{"compound": "SnSiGe8C2", "space_group": "Cm, #8", "method": "DFT (PBEsol)", "remark": "doubtful: the cell and its end members may not have kept one structure", "energy of mixing from SnGe4C and SiGe4C in the Cm structure [meV/atom]": -58.35}